Calculated properties

orthorhombic BaCr2O4 (space group Pmmn) by Boltzmann equation in r²SCAN+U => share of the lattice thermal conductivity that is tunnelling between modes at 600 K by the Boltzmann equation in r2SCAN+U 7.41 %, mean width of the phonons, as a share of their frequency, at 600 K by the Boltzmann equation in r2SCAN+U 1.85 %
tetragonal CmVO4 (space group I41/a) by Boltzmann equation in r²SCAN+U => share of the lattice thermal conductivity that is tunnelling between modes at 600 K by the Boltzmann equation in r2SCAN+U 14.39 %, mean width of the phonons, as a share of their frequency, at 600 K by the Boltzmann equation in r2SCAN+U 3.72 %